First-principles data

| Formula | Space group | Functional | Remark | Magnetic moment [μB/atom] |
|---|---|---|---|---|
| V₂W₃O₁₂ | Pbcn | r2SCAN | the magnetic order is undecided | 0.24 |